Relaxed structures from a DFT study of SiH3N(CH3)2 adsorbed on Co/Si-terminated CoSi(100) precovered with 3.2 Me-amd per nm²

They can include metastable forms and reference structures, such as a clean host or a free molecule. Learned potentials proposed many of the starting structures, and made any amorphous part.

A slab (C22Co64H54N11Si65), relaxed in rev-vdW-DF2 with the first 64 atoms held:
216
Lattice="12.4992 0 0 0 12.4992 0 0 0 27.5" pbc="T T F"
Co 0 2.219 6
Co 6.25 2.219 6
Co 3.125 5.344 6
Co 9.374 5.344 6
Co 0 8.469 6
Co 6.25 8.469 6
Co 3.125 11.594 6
Co 9.374 11.594 6
Si 0.983 0 6.055
Si 7.232 0 6.055
Si 4.107 3.125 6.055
Si 10.357 3.125 6.055
Si 0.983 6.25 6.055
Si 7.232 6.25 6.055
Si 4.107 9.374 6.055
Si 10.357 9.374 6.055
Si 4.687 0.58 6.874
Si 10.937 0.58 6.874
Co 2.468 1.562 6.929
Co 8.718 1.562 6.929
Si 1.562 3.704 6.874
Si 7.812 3.704 6.874
Co 5.593 4.687 6.929
Co 11.842 4.687 6.929
Si 4.687 6.829 6.874
Si 10.937 6.829 6.874
Co 2.468 7.812 6.929
Co 8.718 7.812 6.929
Si 1.562 9.954 6.874
Si 7.812 9.954 6.874
Co 5.593 10.937 6.929
Co 11.842 10.937 6.929
Co 4.687 2.468 8.21
Co 10.937 2.468 8.21
Co 1.562 5.593 8.21
Co 7.812 5.593 8.21
Co 4.687 8.718 8.21
Co 10.937 8.718 8.21
Co 1.562 11.842 8.21
Co 7.812 11.842 8.21
Si 0.58 1.562 8.264
Si 6.829 1.562 8.264
Si 3.704 4.687 8.264
Si 9.954 4.687 8.264
Si 0.58 7.812 8.264
Si 6.829 7.812 8.264
Si 3.704 10.937 8.264
Si 9.954 10.937 8.264
Co 5.344 0 9.138
Co 11.594 0 9.138
Si 3.125 0.983 9.084
Si 9.374 0.983 9.084
Co 2.219 3.125 9.138
Co 8.469 3.125 9.138
Si 0 4.107 9.084
Si 6.25 4.107 9.084
Co 5.344 6.25 9.138
Co 11.594 6.25 9.138
Si 3.125 7.232 9.084
Si 9.374 7.232 9.084
Co 2.219 9.374 9.138
Co 8.469 9.374 9.138
Si 0 10.357 9.084
Si 6.25 10.357 9.084
Co 0.018 2.231 10.427
Co 6.263 2.229 10.43
Co 3.144 5.329 10.422
Co 9.383 5.333 10.42
Co 0.013 8.471 10.419
Co 6.263 8.473 10.419
Co 3.137 11.614 10.427
Co 9.399 11.61 10.415
Si 0.983 0.003 10.504
Si 7.236 0.024 10.481
Si 4.116 3.107 10.521
Si 10.352 3.112 10.499
Si 0.981 6.239 10.47
Si 7.232 6.218 10.492
Si 4.106 9.382 10.472
Si 10.367 9.371 10.485
Si 7.84 9.951 11.232
Si 4.701 0.556 11.339
Si 10.961 0.557 11.331
Si 1.593 3.686 11.318
Co 11.835 4.683 11.334
Si 4.709 6.807 11.308
Si 10.946 6.802 11.321
Co 8.736 7.745 11.303
Co 2.474 7.775 11.271
Si 1.557 9.929 11.296
Co 5.581 10.949 11.329
Co 11.862 10.917 11.344
Co 2.481 1.542 11.374
Co 8.73 1.536 11.36
Si 7.826 3.665 11.351
Co 5.608 4.654 11.376
Co 4.725 2.383 12.638
Co 10.971 2.451 12.607
Co 1.598 5.617 12.58
Co 7.842 5.58 12.611
Co 4.725 8.745 12.567
Co 10.959 8.7 12.573
Co 1.6 11.809 12.603
Co 7.86 11.845 12.557
Si 0.607 1.523 12.817
Si 3.735 4.637 12.805
Si 9.947 4.656 12.826
Si 0.562 7.793 12.815
Si 6.839 7.754 12.767
Si 3.701 10.928 12.839
Si 10.007 10.93 12.821
Si 6.844 1.517 12.887
Co 8.492 9.325 13.261
Si 6.415 10.226 13.347
Si 0.084 4.03 13.415
Si 3.183 7.19 13.376
Co 2.229 9.288 13.366
Co 8.523 2.993 13.518
Co 2.241 3.065 13.514
Co 5.312 6.187 13.504
Co 11.645 12.389 13.496
Si 9.429 0.86 13.607
Si 6.341 4.065 13.646
Co 11.571 6.123 13.558
Si 9.459 7.186 13.558
Si 0.083 10.266 13.638
Co 5.372 12.283 13.646
Si 3.147 0.897 13.667
H 5.262 0.193 15.127
H 8.918 11.054 15.281
N 8.969 0.634 15.399
N 5.386 6.226 15.441
N 9.329 7.263 15.398
H 7.399 8.025 15.362
N 11.843 12.446 15.423
N 2.689 0.836 15.486
H 6.301 1.949 15.483
H 11.172 1.935 15.541
N 8.777 2.918 15.455
N 2.522 3.128 15.455
N 6.016 4.011 15.465
H 2.794 5.197 15.524
N 11.435 6.357 15.476
H 4.897 8.25 15.506
H 0.589 8.26 15.549
H 6.415 9.904 15.461
N 12.339 10.194 15.48
H 2.279 11.297 15.481
H 8.625 4.986 15.596
H 0.939 5.909 15.585
Si 5.366 11.009 15.596
H 4.132 10.155 15.652
H 0.376 1.71 15.857
C 11.886 1.266 16.037
C 8.892 1.774 16.114
C 2.587 2.007 16.149
C 5.94 2.74 16.148
C 5.698 5.146 16.131
C 10.396 6.856 16.119
C 8.213 7.886 16.083
C 12.061 11.352 16.132
C 8.868 11.838 16.053
C 8.941 4.142 16.216
C 2.727 4.348 16.214
C 0.058 5.833 16.224
C 4.915 7.388 16.177
C 0.398 9.085 16.243
C 2.465 12.099 16.208
H 4.892 2.508 16.389
H 10.004 4.291 16.485
H 12.402 4.76 16.455
H 3.873 7.235 16.531
H 8.48 8.878 16.492
H 7.903 11.741 16.571
H 1.363 9.352 16.717
H 3.664 4.297 16.78
H 9.686 11.656 16.765
H 3.312 11.805 16.848
H 1.926 4.531 16.948
H 7.831 7.259 16.906
H 1.587 12.194 16.851
H 12.212 8.729 17.027
H 11.695 1.271 17.121
H 6.533 2.705 17.071
H 5.536 7.635 17.053
H 8.352 4.149 17.152
H 0.274 6.371 17.164
H 4.983 0.862 17.316
N 5.803 11.438 17.262
C 9.012 1.745 17.619
C 5.725 5.187 17.644
C 10.3 6.962 17.621
H 6.601 9.521 17.599
C 11.994 11.282 17.643
C 2.512 2.046 17.659
H 9.858 2.372 17.941
H 10.083 7.997 17.927
H 11.258 10.515 17.934
C 5.388 0.109 17.995
H 9.169 0.73 17.996
H 1.592 2.565 17.975
H 4.823 5.665 18.05
H 6.585 5.79 17.984
H 9.466 6.342 17.989
H 2.521 1.051 18.11
H 8.114 2.151 18.109
H 3.356 2.614 18.082
H 5.816 4.194 18.093
H 11.207 6.631 18.132
H 0.454 10.978 18.087
H 11.692 12.229 18.099
C 6.219 10.381 18.162
H 6.237 0.559 18.552
H 4.604 12.371 18.748
H 5.386 10.027 18.809
H 7.026 10.737 18.835

A slab (C22Co64H54N11Si65), relaxed in rev-vdW-DF2 with the first 64 atoms held:
216
Lattice="12.4992 0 0 0 12.4992 0 0 0 27.5" pbc="T T F"
Co 0 2.219 6
Co 6.25 2.219 6
Co 3.125 5.344 6
Co 9.374 5.344 6
Co 0 8.469 6
Co 6.25 8.469 6
Co 3.125 11.594 6
Co 9.374 11.594 6
Si 0.983 0 6.055
Si 7.232 0 6.055
Si 4.107 3.125 6.055
Si 10.357 3.125 6.055
Si 0.983 6.25 6.055
Si 7.232 6.25 6.055
Si 4.107 9.374 6.055
Si 10.357 9.374 6.055
Si 4.687 0.58 6.874
Si 10.937 0.58 6.874
Co 2.468 1.562 6.929
Co 8.718 1.562 6.929
Si 1.562 3.704 6.874
Si 7.812 3.704 6.874
Co 5.593 4.687 6.929
Co 11.842 4.687 6.929
Si 4.687 6.829 6.874
Si 10.937 6.829 6.874
Co 2.468 7.812 6.929
Co 8.718 7.812 6.929
Si 1.562 9.954 6.874
Si 7.812 9.954 6.874
Co 5.593 10.937 6.929
Co 11.842 10.937 6.929
Co 4.687 2.468 8.21
Co 10.937 2.468 8.21
Co 1.562 5.593 8.21
Co 7.812 5.593 8.21
Co 4.687 8.718 8.21
Co 10.937 8.718 8.21
Co 1.562 11.842 8.21
Co 7.812 11.842 8.21
Si 0.58 1.562 8.264
Si 6.829 1.562 8.264
Si 3.704 4.687 8.264
Si 9.954 4.687 8.264
Si 0.58 7.812 8.264
Si 6.829 7.812 8.264
Si 3.704 10.937 8.264
Si 9.954 10.937 8.264
Co 5.344 0 9.138
Co 11.594 0 9.138
Si 3.125 0.983 9.084
Si 9.374 0.983 9.084
Co 2.219 3.125 9.138
Co 8.469 3.125 9.138
Si 0 4.107 9.084
Si 6.25 4.107 9.084
Co 5.344 6.25 9.138
Co 11.594 6.25 9.138
Si 3.125 7.232 9.084
Si 9.374 7.232 9.084
Co 2.219 9.374 9.138
Co 8.469 9.374 9.138
Si 0 10.357 9.084
Si 6.25 10.357 9.084
Co 0.015 2.225 10.422
Co 6.273 2.218 10.418
Co 3.137 5.335 10.418
Co 9.388 5.344 10.428
Co 0.01 8.471 10.424
Co 6.264 8.475 10.423
Co 3.141 11.604 10.417
Co 9.395 11.607 10.421
Si 4.11 3.107 10.485
Si 10.357 3.112 10.494
Si 0.979 6.244 10.475
Si 7.24 6.244 10.491
Si 4.109 9.379 10.484
Si 10.359 9.371 10.498
Si 0.982 12.491 10.494
Si 7.238 12.498 10.498
Si 4.707 0.561 11.316
Si 10.959 0.556 11.334
Si 1.597 3.678 11.312
Si 7.837 3.694 11.329
Co 5.605 4.657 11.284
Co 11.839 4.676 11.327
Si 4.694 6.811 11.295
Si 10.953 6.805 11.336
Co 2.48 7.766 11.294
Co 8.74 7.765 11.328
Si 1.561 9.917 11.298
Si 7.817 9.939 11.285
Co 5.608 10.918 11.346
Co 11.854 10.915 11.35
Co 2.482 1.53 11.352
Co 8.734 1.543 11.355
Co 4.725 2.47 12.592
Co 10.967 2.46 12.609
Co 1.597 5.604 12.575
Co 7.858 5.625 12.615
Co 4.726 8.718 12.575
Co 10.971 8.706 12.596
Co 1.605 11.793 12.579
Co 7.862 11.825 12.594
Si 0.609 1.513 12.796
Si 6.855 1.537 12.786
Si 3.72 4.66 12.794
Si 9.948 4.659 12.818
Si 0.576 7.782 12.834
Si 6.847 7.813 12.825
Si 3.735 10.925 12.813
Si 10.001 10.938 12.84
Co 8.478 9.335 13.33
Si 0.107 4 13.398
Si 6.306 4.077 13.421
Co 5.327 6.191 13.412
Si 3.215 7.171 13.45
Co 2.245 9.284 13.369
Co 2.249 3.028 13.505
Co 8.464 3.027 13.527
Co 5.4 12.425 13.46
Co 11.658 12.405 13.502
Si 3.184 0.87 13.585
Si 9.444 0.897 13.62
Co 11.611 6.084 13.555
Si 9.511 7.211 13.616
Si 0.088 10.274 13.637
Si 6.321 10.286 13.61
N 2.744 0.69 15.39
N 9.041 0.707 15.432
H 11.416 2.025 15.422
N 2.583 2.987 15.436
H 5.592 8.127 15.422
N 5.869 10.2 15.418
H 3.15 11.143 15.37
H 9.512 11.17 15.406
N 5.647 12.487 15.392
N 11.905 12.49 15.429
N 8.576 2.965 15.466
H 2.96 5.044 15.516
N 11.492 6.12 15.484
N 9.44 7.158 15.464
H 7.861 8.5 15.459
N 12.348 10.225 15.483
H 4.892 1.926 15.584
H 8.283 5.023 15.599
H 0.254 8.189 15.557
H 6.625 1.813 15.686
H 1.023 5.753 15.657
C 5.702 1.31 15.991
C 11.839 1.281 16.111
C 2.645 1.836 16.094
C 8.745 1.826 16.126
C 10.45 6.579 16.15
C 5.432 8.986 16.09
C 5.781 11.381 16.094
C 12.153 11.399 16.135
C 2.787 11.908 16.071
C 9.09 11.913 16.097
C 8.19 4.138 16.236
C 2.983 4.173 16.182
C 0.113 5.585 16.242
C 8.4 7.87 16.186
C 0.226 9.043 16.243
H 4.346 9.02 16.299
H 0.346 1.631 16.386
H 0.015 4.491 16.392
H 1.789 11.597 16.393
H 8.082 11.567 16.364
H 4.022 4.076 16.55
H 7.129 4.073 16.556
H 7.667 7.188 16.654
H 1.228 9.141 16.705
H 3.451 11.925 16.945
H 11.218 1.262 17.021
H 8.814 8.542 16.959
H 5.967 8.804 17.037
H 11.995 8.821 17.038
H 9.715 11.93 17.002
H 5.639 1.311 17.091
H 8.813 4.275 17.136
H 2.342 4.38 17.055
H 0.243 6.069 17.225
H 5.338 6.109 17.154
H 3.119 7.14 17.163
C 2.654 1.811 17.604
C 8.591 1.783 17.628
C 5.835 11.311 17.604
C 12.214 11.38 17.647
C 10.352 6.466 17.654
H 7.696 2.338 17.943
H 6.719 10.74 17.929
H 8.509 0.76 18.009
H 2.303 0.85 17.997
H 3.67 1.989 17.998
H 2.01 2.604 18.009
H 10.785 5.519 18.001
H 9.309 6.507 17.987
H 4.954 10.779 17.998
H 0.613 10.859 18.008
H 9.455 2.261 18.119
H 11.349 10.83 18.053
H 5.873 12.296 18.077
H 12.212 12.387 18.075
H 10.895 7.282 18.161
C 5.327 6.072 18.26
C 3.129 7.121 18.269
H 5.873 5.169 18.572
H 2.092 6.993 18.613
H 5.888 6.955 18.631
H 3.484 8.114 18.616
N 3.961 6.032 18.751
H 2.049 4.826 20.042
H 4.304 3.832 20.09
Si 3.516 5.101 20.127
H 3.766 5.745 21.463

A slab (C22Co64H54N11Si65), relaxed in rev-vdW-DF2 with the first 64 atoms held:
216
Lattice="12.4992 0 0 0 12.4992 0 0 0 27.5" pbc="T T F"
Co 0 2.219 6
Co 6.25 2.219 6
Co 3.125 5.344 6
Co 9.374 5.344 6
Co 0 8.469 6
Co 6.25 8.469 6
Co 3.125 11.594 6
Co 9.374 11.594 6
Si 0.983 0 6.055
Si 7.232 0 6.055
Si 4.107 3.125 6.055
Si 10.357 3.125 6.055
Si 0.983 6.25 6.055
Si 7.232 6.25 6.055
Si 4.107 9.374 6.055
Si 10.357 9.374 6.055
Si 4.687 0.58 6.874
Si 10.937 0.58 6.874
Co 2.468 1.562 6.929
Co 8.718 1.562 6.929
Si 1.562 3.704 6.874
Si 7.812 3.704 6.874
Co 5.593 4.687 6.929
Co 11.842 4.687 6.929
Si 4.687 6.829 6.874
Si 10.937 6.829 6.874
Co 2.468 7.812 6.929
Co 8.718 7.812 6.929
Si 1.562 9.954 6.874
Si 7.812 9.954 6.874
Co 5.593 10.937 6.929
Co 11.842 10.937 6.929
Co 4.687 2.468 8.21
Co 10.937 2.468 8.21
Co 1.562 5.593 8.21
Co 7.812 5.593 8.21
Co 4.687 8.718 8.21
Co 10.937 8.718 8.21
Co 1.562 11.842 8.21
Co 7.812 11.842 8.21
Si 0.58 1.562 8.264
Si 6.829 1.562 8.264
Si 3.704 4.687 8.264
Si 9.954 4.687 8.264
Si 0.58 7.812 8.264
Si 6.829 7.812 8.264
Si 3.704 10.937 8.264
Si 9.954 10.937 8.264
Co 5.344 0 9.138
Co 11.594 0 9.138
Si 3.125 0.983 9.084
Si 9.374 0.983 9.084
Co 2.219 3.125 9.138
Co 8.469 3.125 9.138
Si 0 4.107 9.084
Si 6.25 4.107 9.084
Co 5.344 6.25 9.138
Co 11.594 6.25 9.138
Si 3.125 7.232 9.084
Si 9.374 7.232 9.084
Co 2.219 9.374 9.138
Co 8.469 9.374 9.138
Si 0 10.357 9.084
Si 6.25 10.357 9.084
Co 0.017 2.228 10.425
Co 6.264 2.229 10.43
Co 3.144 5.331 10.421
Co 9.384 5.334 10.422
Co 0.013 8.47 10.42
Co 6.264 8.474 10.419
Co 3.136 11.614 10.427
Co 9.398 11.609 10.416
Si 0.983 0.001 10.504
Si 7.235 0.024 10.483
Si 4.117 3.108 10.519
Si 10.351 3.111 10.498
Si 0.981 6.242 10.469
Si 7.234 6.219 10.492
Si 4.106 9.384 10.472
Si 10.367 9.369 10.487
Si 7.839 9.952 11.233
Si 4.698 0.557 11.341
Si 10.962 0.554 11.331
Si 1.594 3.691 11.306
Co 11.833 4.685 11.326
Si 4.71 6.81 11.306
Si 10.948 6.8 11.327
Co 8.739 7.746 11.305
Co 2.473 7.776 11.272
Si 1.558 9.928 11.297
Co 11.863 10.915 11.345
Co 5.58 10.951 11.331
Co 2.48 1.542 11.37
Co 8.73 1.536 11.361
Si 7.827 3.665 11.352
Co 5.609 4.656 11.375
Co 4.723 2.386 12.637
Co 10.969 2.447 12.606
Co 1.596 5.62 12.58
Co 7.845 5.581 12.613
Co 4.726 8.748 12.566
Co 10.961 8.693 12.576
Co 1.602 11.81 12.608
Co 7.859 11.846 12.56
Si 0.606 1.515 12.816
Si 3.737 4.641 12.803
Si 9.947 4.652 12.827
Si 0.559 7.781 12.829
Si 6.841 7.758 12.765
Si 3.701 10.93 12.846
Si 10.006 10.929 12.82
Si 6.843 1.518 12.887
Co 8.492 9.328 13.262
Si 0.083 4.017 13.386
Si 3.186 7.191 13.373
Co 2.23 9.287 13.364
Si 6.413 10.229 13.353
Co 8.52 2.991 13.522
Co 2.233 3.07 13.491
Co 5.316 6.191 13.5
Co 11.646 12.383 13.499
Si 9.43 0.858 13.61
Si 6.34 4.069 13.643
Co 11.573 6.096 13.59
Si 9.464 7.19 13.561
Si 0.083 10.258 13.63
Co 5.368 12.289 13.648
Si 3.145 0.913 13.675
H 5.261 0.202 15.128
H 8.949 11.051 15.285
N 8.976 0.631 15.402
N 2.47 3.179 15.425
H 2.4 5.266 15.449
N 5.398 6.238 15.435
N 9.329 7.289 15.402
H 7.39 8.025 15.357
N 11.851 12.425 15.428
N 2.698 0.892 15.499
H 11.223 1.926 15.498
H 6.276 1.954 15.478
N 8.762 2.914 15.462
N 6.014 4.019 15.462
N 11.362 6.217 15.527
H 0.418 8.174 15.532
H 4.889 8.257 15.503
H 6.379 9.895 15.453
N 12.338 10.171 15.468
H 2.243 11.362 15.531
H 8.611 4.984 15.605
Si 5.348 11.017 15.595
H 4.1 10.179 15.662
H 0.279 4.735 15.826
H 0.383 1.662 15.988
C 11.87 1.239 16.058
C 8.884 1.77 16.118
C 2.582 2.077 16.141
C 5.927 2.75 16.146
C 2.642 4.438 16.127
C 5.702 5.156 16.127
C 10.365 6.839 16.135
C 8.214 7.929 16.074
C 12.083 11.328 16.13
C 8.888 11.835 16.057
C 8.89 4.135 16.237
C 4.912 7.393 16.172
C 0.356 9.03 16.214
C 2.462 12.17 16.243
H 4.879 2.531 16.395
H 3.684 4.556 16.44
C 12.332 5.559 16.386
H 8.471 8.941 16.436
H 3.87 7.227 16.52
H 9.935 4.274 16.566
H 1.374 9.223 16.61
H 7.921 11.727 16.571
H 0.648 6.241 16.687
H 9.705 11.661 16.771
H 7.853 7.33 16.928
H 3.316 11.861 16.866
H 1.602 12.294 16.906
H 2.015 4.516 17.029
H 11.564 1.24 17.115
H 6.526 2.709 17.065
H 8.251 4.14 17.139
H 5.525 7.643 17.052
H 12.203 8.755 17.054
H 5.014 0.876 17.322
H 11.882 5.132 17.301
N 5.808 11.44 17.257
C 8.992 1.74 17.624
C 5.708 5.193 17.641
C 10.314 7.037 17.633
H 6.586 9.513 17.59
C 12.057 11.258 17.641
C 2.553 2.141 17.653
H 9.909 8.03 17.872
C 5.41 0.113 17.996
H 9.19 0.731 18
H 9.806 2.403 17.957
H 1.595 2.565 17.997
H 3.348 2.801 18.033
H 4.781 5.633 18.035
H 6.537 5.83 17.994
H 11.272 10.553 17.961
H 0.507 10.876 18.047
H 2.681 1.16 18.117
H 8.072 2.102 18.107
H 5.832 4.202 18.087
H 9.651 6.294 18.11
H 11.301 6.953 18.096
H 11.853 12.226 18.108
C 6.218 10.378 18.154
H 6.265 0.547 18.555
H 4.624 12.382 18.749
H 5.387 10.034 18.808
H 7.035 10.725 18.821

A slab (C22Co64H54N11Si65), relaxed in rev-vdW-DF2 with the first 64 atoms held:
216
Lattice="12.4992 0 0 0 12.4992 0 0 0 27.5" pbc="T T F"
Co 0 2.219 6
Co 6.25 2.219 6
Co 3.125 5.344 6
Co 9.374 5.344 6
Co 0 8.469 6
Co 6.25 8.469 6
Co 3.125 11.594 6
Co 9.374 11.594 6
Si 0.983 0 6.055
Si 7.232 0 6.055
Si 4.107 3.125 6.055
Si 10.357 3.125 6.055
Si 0.983 6.25 6.055
Si 7.232 6.25 6.055
Si 4.107 9.374 6.055
Si 10.357 9.374 6.055
Si 4.687 0.58 6.874
Si 10.937 0.58 6.874
Co 2.468 1.562 6.929
Co 8.718 1.562 6.929
Si 1.562 3.704 6.874
Si 7.812 3.704 6.874
Co 5.593 4.687 6.929
Co 11.842 4.687 6.929
Si 4.687 6.829 6.874
Si 10.937 6.829 6.874
Co 2.468 7.812 6.929
Co 8.718 7.812 6.929
Si 1.562 9.954 6.874
Si 7.812 9.954 6.874
Co 5.593 10.937 6.929
Co 11.842 10.937 6.929
Co 4.687 2.468 8.21
Co 10.937 2.468 8.21
Co 1.562 5.593 8.21
Co 7.812 5.593 8.21
Co 4.687 8.718 8.21
Co 10.937 8.718 8.21
Co 1.562 11.842 8.21
Co 7.812 11.842 8.21
Si 0.58 1.562 8.264
Si 6.829 1.562 8.264
Si 3.704 4.687 8.264
Si 9.954 4.687 8.264
Si 0.58 7.812 8.264
Si 6.829 7.812 8.264
Si 3.704 10.937 8.264
Si 9.954 10.937 8.264
Co 5.344 0 9.138
Co 11.594 0 9.138
Si 3.125 0.983 9.084
Si 9.374 0.983 9.084
Co 2.219 3.125 9.138
Co 8.469 3.125 9.138
Si 0 4.107 9.084
Si 6.25 4.107 9.084
Co 5.344 6.25 9.138
Co 11.594 6.25 9.138
Si 3.125 7.232 9.084
Si 9.374 7.232 9.084
Co 2.219 9.374 9.138
Co 8.469 9.374 9.138
Si 0 10.357 9.084
Si 6.25 10.357 9.084
Co 0.015 2.224 10.422
Co 6.272 2.217 10.419
Co 3.137 5.335 10.416
Co 9.388 5.343 10.427
Co 0.01 8.472 10.423
Co 6.265 8.476 10.423
Co 3.142 11.606 10.418
Co 9.395 11.608 10.423
Si 4.11 3.104 10.485
Si 10.357 3.111 10.495
Si 0.978 6.245 10.471
Si 7.241 6.243 10.49
Si 4.109 9.382 10.485
Si 10.358 9.372 10.498
Si 0.983 12.492 10.496
Si 7.237 12.498 10.502
Si 4.706 0.558 11.322
Si 10.961 0.554 11.337
Si 1.594 3.68 11.308
Si 7.837 3.692 11.329
Co 5.607 4.656 11.283
Co 11.838 4.675 11.326
Si 4.695 6.812 11.291
Si 10.953 6.804 11.336
Co 2.479 7.767 11.29
Co 8.74 7.765 11.328
Si 1.563 9.92 11.296
Si 7.816 9.941 11.286
Co 5.606 10.918 11.35
Co 2.481 1.532 11.354
Co 8.734 1.542 11.358
Co 11.856 10.915 11.351
Co 4.724 2.466 12.595
Co 10.969 2.457 12.611
Co 1.594 5.61 12.57
Co 7.859 5.625 12.613
Co 4.726 8.717 12.572
Co 10.969 8.703 12.594
Co 1.609 11.796 12.583
Co 7.862 11.824 12.598
Si 0.612 1.515 12.803
Si 6.855 1.532 12.796
Si 3.721 4.666 12.779
Si 9.948 4.658 12.818
Si 0.574 7.78 12.828
Si 6.848 7.812 12.824
Si 3.735 10.927 12.833
Si 10.002 10.938 12.844
Co 8.477 9.335 13.33
Si 0.109 4.001 13.397
Si 6.307 4.073 13.419
Co 5.33 6.191 13.405
Si 3.215 7.17 13.44
Co 2.247 9.283 13.363
Co 2.253 3.048 13.493
Co 8.465 3.027 13.526
Co 5.395 12.419 13.472
Co 11.665 12.398 13.507
Si 3.175 0.882 13.597
Si 9.451 0.899 13.623
Co 11.609 6.081 13.558
Si 9.509 7.21 13.616
Si 0.09 10.264 13.626
Si 6.316 10.278 13.611
N 9.066 0.719 15.438
N 2.737 0.767 15.412
H 11.487 2.005 15.447
N 2.631 3.065 15.418
H 5.588 8.101 15.427
N 5.864 10.175 15.42
H 2.465 11.2 15.388
H 9.477 11.17 15.403
N 5.64 12.463 15.402
N 11.921 12.458 15.437
H 5.008 1.949 15.5
N 8.581 2.974 15.465
H 2.894 5.142 15.464
N 11.481 6.108 15.49
N 9.437 7.164 15.464
H 0.265 8.157 15.522
H 7.881 8.536 15.455
N 12.364 10.194 15.47
H 8.249 5.029 15.594
H 1.002 5.708 15.66
H 6.687 1.713 15.893
C 5.694 1.275 16.028
C 11.88 1.242 16.133
C 8.777 1.843 16.13
C 2.722 1.931 16.095
C 3.031 4.275 16.121
C 5.412 8.963 16.087
C 5.787 11.354 16.098
C 12.164 11.358 16.132
C 9.098 11.926 16.105
C 2.654 12.002 16.119
C 8.172 4.141 16.23
C 10.44 6.575 16.151
C 8.42 7.91 16.186
C 0.236 9.003 16.218
C 0.097 5.569 16.255
H 4.32 8.995 16.273
H 0.394 1.559 16.426
H 4.108 4.242 16.378
H 12.482 4.481 16.435
H 8.089 11.611 16.403
H 7.109 4.056 16.544
H 7.681 7.251 16.677
H 1.237 9.093 16.686
H 3.576 11.759 16.663
H 1.828 12.017 16.836
H 8.858 8.588 16.94
H 11.247 1.23 17.035
H 5.931 8.787 17.045
H 12.001 8.772 17.006
H 9.748 11.924 16.991
H 5.44 1.27 17.099
H 8.785 4.293 17.134
H 2.465 4.441 17.053
H 0.244 6.079 17.224
H 5.779 6.038 17.368
C 8.659 1.813 17.636
C 2.848 1.95 17.602
C 5.883 11.293 17.609
C 12.2 11.316 17.644
C 10.338 6.466 17.656
H 3.686 2.594 17.906
H 6.702 10.623 17.91
H 8.704 0.798 18.039
H 3.003 0.951 18.021
H 7.71 2.268 17.959
H 10.763 5.516 18.004
H 9.294 6.516 17.985
H 3.501 6.773 18.002
H 0.584 10.773 18.011
H 11.319 10.771 18.025
H 4.96 10.88 18.049
H 1.94 2.381 18.058
H 9.471 2.401 18.096
H 6.065 12.274 18.058
H 12.203 12.315 18.091
H 10.886 7.279 18.163
Si 4.836 6.316 18.488
H 6.575 4.183 19.018
H 5.428 7.428 19.317
N 4.603 4.835 19.36
C 5.76 4.046 19.745
H 5.504 2.969 19.767
H 2.604 5.237 19.878
H 3.178 3.605 20.307
C 3.469 4.67 20.252
H 6.148 4.314 20.751
H 3.683 5.009 21.287
